crystal; space group; functional; result
Mg30FeCrO32; Pmmm; r²SCAN+U; "effective density of states at the valence band edge at 300 K 5.2e+20 cm^-3; energy separation to the next valence band of the same spin 1.55 eV; splitting between the highest spin-up and highest spin-down valence states 2.81 eV"
monoclinic CaGeVO5; C2/c, no. 15; r²SCAN+U; "∂E_g/∂p -15.4 meV/GPa; calculated volume deformation potential of the band gap a_V 1.89 eV; calculated logarithmic volume derivative of the minimum direct bandgap 1.86 eV; d ln μ/d ln V of the magnetic moment μ 0.27; bulk modulus −V(∂P/∂V) 123 GPa"
cubic TlNa6Br8; Fm-3m, no. 225; r²SCAN+rVV10; calculated energy band gap 0.0 eV
Sc5AuGa2; I4/mcm; r²SCAN; "⟨V_Bader⟩(Sc) 13.6 Å3; ⟨V_Bader⟩(Au) 41.7 Å3; ⟨V_Bader⟩(Ga) 28.7 Å3"
monoclinic Al8Ga2V; C2/m, no. 12; r²SCAN; "intraband plasma frequency 4.11 eV; RMS Fermi velocity 5.22 ×10⁵ m/s; figure of merit ρ_0λ 17.2 ×10⁻¹⁶ Ω m²; ħω_p,min 3.49 eV; max. plasma freq. 4.70 eV; ρλ product along the best axis 14.6 ×10⁻¹⁶ Ω m²"
monoclinic Ti2CoTe4; C2/m, no. 12; r²SCAN; "absolute value of eQV_zz/h at the titanium nucleus 10.8 MHz; highest Ti NQR frequency 2.30 MHz"
monoclinic TlCuSO5H; P2_1/m, no. 11; r²SCAN+rVV10; energy separation to the next valence band of the same spin 0.07 eV
triclinic C8H24Cu5N34; P-1, no. 2; r²SCAN+rVV10; magnetic moment per atom 0.0 μB per atom
monoclinic SnAgY2; P2_1/m, no. 11; r²SCAN; N(E_F) including spin-orbit coupling 0.43 per eV per atom
tetragonal Hf2N; I4_1/amd, no. 141; r²SCAN; "reflectance at 450 nm 52 %; reflectance at 550 nm 49 %; reflectance at 633 nm 55 %; reflectance at 650 nm 56 %"
monoclinic Mo4EuRb5O16; P2/m, no. 10; r²SCAN; "opposite-spin valence band edge below the VBM 0.11 eV; spin splitting between the conduction band edges 3.61 eV"
trigonal SbTeAt; P3m1, no. 156; r²SCAN+rVV10; "conduction-band density-of-states effective mass 0.42 m0; N_C (300 K) 6.8e+18 cm^-3; gap to the next-higher conduction band 0.43 eV; m_h* 0.49 m0; m*_DOS,h 1.8 m0; effective density of states at the valence band edge at 300 K 6e+19 cm^-3"
trigonal NpTmSrO6; P-31c, no. 163; r²SCAN shifted to the HSE06 gap; "refractive index for 589 nm light polarised normal to the c axis 2.10; n (E ∥ c, λ = 589 nm) 1.94"
orthorhombic Ag5Ba6; Immm, no. 71; r²SCAN; "number of 5p electrons per barium atom in filled states 6.0; E_F-referenced center of mass of the occupied Ba 5p partial DOS -14.51 eV; number of 4d electrons per silver atom in filled states 9.9; E_F-referenced center of mass of the occupied Ag 4d partial DOS -4.91 eV"
Y2NBrCl2; C2/m; r²SCAN+rVV10 shifted to the HSE06 gap; "E_onset (direct absorption, α = 1/μm) 3.48 eV; calculated E_onset − E_g 0.49 eV; E_onset (direct absorption, α = 10/μm) 4.34 eV; absorption coefficient at 589 nm from direct transitions 0.00 per μm; theoretical maximum power conversion efficiency of a 0.5 μm thick solar cell from direct absorption 0.9 %"
Ac(CN2)Cl; P21/m; r²SCAN; V/N 17 A^3/atom
monoclinic Co2LiO4; P2/m, no. 10; r²SCAN+U; "principal component of the electric field gradient at the lithium site 0.053 ×10²¹ V/m²; EFG asymmetry parameter η at the Li site 0.53; absolute value of eQV_zz/h at the lithium nucleus 0.052 MHz; highest Li NQR frequency 0.027 MHz"
Ba6Au3IBr2; C2/m; r²SCAN+rVV10; density of states at the Fermi level 0.23 per eV per atom
orthorhombic IrTiHf; Imma, no. 74; r²SCAN; V/N 17 A^3/atom
langasite-type Ga2Ba3Ge4O14; -; r²SCAN; "first-neighbor distance r(Ga–O) 1.76 Å; first-neighbor distance r(Ge–O) 1.77 Å; first-neighbor distance r(Ba–O) 2.67 Å"
orthorhombic ZnCo2Zr2; Immm, no. 71; r²SCAN; "zirconium 4d density of states at the Fermi energy per eV per zirconium atom 0.78; cobalt 3d density of states at the Fermi energy per eV per cobalt atom 0.41; zinc 3d density of states at the Fermi energy per eV per zinc atom 0.012"
tetragonal MnCuCs2I6; I4/mmm, no. 139; r²SCAN+U+rVV10; "conduction-band density-of-states effective mass 2.3 m0; N_C (300 K) 8.9e+19 cm^-3; spacing of the two lowest conduction bands in the spin channel of the CBM 2.11 eV; separation between the spin-up and spin-down conduction band minima 1.71 eV; m_h* 0.83 m0; m*_DOS,h 1.5 m0"
Ti3NiZn2; P4/mmm; r²SCAN; "unscreened Drude plasma energy 2.82 eV; lowest of the three principal unscreened plasma energies 1.53 eV; energy of the lowest plasmon mode 14.82 eV; absorptance averaged over the solar spectrum in the opaque limit 46 %; visible light transmittance of a 10 nm film 26 %; hyperbolic window width 0.00 eV"
Ba3NiRuSbO9; P-3m1; r²SCAN+U; in-plane electron effective mass m*_ab 15 m0